Calculated properties

D022 NbPd3 by PBEsol (remark: not checked against measurements) → squared Drude plasma energy (along a) 23.1 eV², squared Drude plasma energy (along c) 13.6 eV²
4H-silicon carbide, titanium-for-silicon substitution next to a nitrogen interstitial defect, 4H polytype, charge -1, Cs symmetry, atom: the defect's N, with 1 C, 1 Si and 1 Ti as neighbours by r2SCAN → single-atom (Einstein) wavenumber (stiffest axis, with all other atoms held) 1206 cm-1, single-atom (Einstein) wavenumber (middle axis, with all other atoms held) 751 cm-1, single-atom (Einstein) wavenumber (softest axis, with all other atoms held) 301 cm-1
amorphous InGaZnO4 (cooled at 3 K/ps), In atom (neighbours O at 2.09, 2.14, 2.20, 2.24, 2.27 and 2.58 Å; nearest metal Ga at 3.14 Å; 4.97 Å from the defect) at an O vacancy holding one H (charge 0; as H on metal; the missing O was bonded to 1 In, 1 Ga and 1 Zn; nearest metals Ga at 2.0 Å, In at 2.0 Å, Zn at 2.1 Å, Zn at 2.8 Å and Ga at 3.0 Å) by HSE06 on r2SCAN geometries (remark: a learned potential made the glass; it may ionize in a larger cell; this form is never the stable one in HSE06) → net s spin on the atom (in its PAW sphere) 0.004 electrons, net p spin on the atom (in its PAW sphere) 0.000 electrons, net d spin on the atom (in its PAW sphere) 0.000 electrons
gas-phase reaction TiF4(NCMe) → TiF4 + MeCN, NCMe: acetonitrile by a collision-limit estimate on PBE0-D3(BJ) (remark: not checked against measurements; at the collision or kT/h limit) → log10 of an upper bound on the high-pressure rate constant in s⁻¹ (400 °C) 13.1
antiperovskite CdNNi3, r2SCAN lattice parameters and atomic positions by LAK → product ρλ of resistivity and mean free path (constant mean free path) 13.3 ×10⁻¹⁶ Ω m²
gas-phase DI process e⁻ + W(PF3)2 → 2e⁻ + W(PF3)⁺ + PF3 by r2SCAN-D4//ωB97X-D3(BJ) (remark: not checked against measurements) → thermochemical threshold energy at 0 K 8.77 eV
c-silicon, zinc substitutional next to an oxygen interstitial defect, charge 0, C2v symmetry, atom: the defect's O, with 2 Si and 1 Zn as neighbours by r2SCAN → on-site force constant (stiffest axis, with all other atoms held) 26.9 eV/Å², on-site force constant (middle axis, with all other atoms held) 8.93 eV/Å², on-site force constant (softest axis, with all other atoms held) 2.94 eV/Å²
the reaction Co(CH2CHCH)(CO)3* → Co(CO)3* + CH2CHCH* on Co(0001) by harmonic transition-state theory on optB88-vdW//rev-vdW-DF2 (remark: the same calculation in rev-vdW-DF2 missed its lab check on barriers; the saddle is mainly another motion than the bond's breaking) → log10 of the forward rate constant in s⁻¹ (200 °C) 10.9, log10 of the forward rate constant in s⁻¹ (300 °C) 11.4, log10 of the forward rate constant in s⁻¹ (400 °C) 11.7
the product complex of the gas-phase reaction MoCl5 + Si(NH2)4 → Mo(NH2)Cl4 + SiCl(NH2)3, doublet; second reactant: a molecular model of an amino group; surface modeled: silicon nitride by ωB97X-D3(BJ) → entropy at 298 K and 1 bar relative to the separated reactants -178.8 J/(mol K), Mo-N distance (additional bond between the two reactants) 2.29 Å, Mo-N Mayer bond order (additional bond between the two reactants) 0.47, total Hirshfeld charge on the first reactant's atoms -0.28 e, net spin population on the first reactant's atoms 1.03
clean (110) surface of tungsten, AlCl3 adsorbed, 1.13 nm² of surface per supercell by transition-state theory on r2SCAN+rVV10 → Arrhenius activation energy of molecular desorption (250 °C) 2.61 eV, log10 of the prefactor of molecular desorption in s⁻¹ (250 °C) 16.5, log10 of the rate constant of molecular desorption in s⁻¹ (150 °C) -14.6, log10 of the rate constant of molecular desorption in s⁻¹ (250 °C) -8.7, log10 of the rate constant of molecular desorption in s⁻¹ (350 °C) -4.7, log10 of the rate constant of molecular desorption in s⁻¹ (450 °C) -1.8
phosphorus-doped oxide (PSG) with 1 P per 8 Si (Si32P4O74 cell), reaction P=O + H2O → P(OH)-OH of one molecule with one P=O bond, at one 1.45 Å bond picked for a low transition state and for a low product, with the attacked P bonded to 4 O, and the double bond's O to 1 P by transition-state theory on r2SCAN+rVV10 (remark: not checked against measurements; the glass is a bond-switching model; no tunnelling or back reaction) → log10 of the prefactor in s⁻¹ (including the zero-point term, 900 °C) 13.1
aqueous conversion of [MoO3(H3SiO4)2(H2O)]²⁻ (distorted octahedral, singlet, ligand bound by 2 O, protonated at O ×6) to [MoO3(H3SiO4)2]²⁻ (trigonal bipyramidal, singlet, ligand bound by 2 O, protonated at O ×6), balanced by liquid water; ligand, in any protonation state: silicate by LC-ωPBE-D3(BJ)/SMD//B3LYP-D4 with no outer waters (remark: not checked against measurements) → standard Gibbs energy change at 25 °C -7.4 kJ/mol
carbon [Fd-3m, no. 227], aluminum substitutional next to a hydrogen interstitial defect, ground-state configuration in each charge state by HSE06 → change in formation energy at a hydrostatic volume change of -1.5% (charge 0) 538 meV, change in formation energy at a hydrostatic volume change of +1.5% (charge 0) -528 meV, change in formation energy at -2% biaxial strain in the (001) plane in the most favourable orientation (charge 0) 1141 meV, change in formation energy at +2% biaxial strain in the (001) plane in the most favourable orientation (charge 0) -1303 meV, change in formation energy at -1% strain under uniaxial stress along [110] in the most favourable orientation (charge 0) 198 meV, change in formation energy at +1% strain under uniaxial stress along [110] in the most favourable orientation (charge 0) -366 meV
AlCu3 [Pmmn, no. 59], vacant aluminum site, a < b setting by r2SCAN + dilute-defect thermodynamics with r2SCAN vibrations (remark: this method missed its lab check on diffusion in compounds) → log10 of the equilibrium concentration per lattice site at 400 °C (stoichiometric crystal) -11.2, log10 of the equilibrium concentration per lattice site at 400 °C (0.2 at.% excess Al) -11.5, log10 of the equilibrium concentration per lattice site at 400 °C (0.2 at.% excess Cu) -10.9
vacancy-compensated Ca-doped ZrO2 in the antipolar Pbca structure, 3.12% Ca on cation sites, 1.56% V_O on O sites, in-plane cell vectors of the polar phase's (001) plane scaled by +3% biaxial strain, own orientation of lowest energy, one special quasi-random Zr31CaO63 cell by r2SCAN+rVV10 (remark: not checked against measurements) → energy relative to the polar Pca21 film -28.9 meV per formula unit
hydroxylated monoclinic HfO2(-111), with 2.3 terminal OH and 2.3 bridging OH per nm², band of the skeletal bend at W bonded to five F and two O (mixed with the skeletal bend at Hf bonded to F and six O; the 3rd highest in wavenumber of 3 such; one mode per cell) at the reacting site after the step O-H* + WF6 → O-WF5* + HF, 1.3 nm² cell by r2SCAN+rVV10 (remark: not checked against measurements; the product may have lower forms; less sure, as it couples to atoms that were held) → infrared intensity (per cell, field normal to the surface) 15 km/mol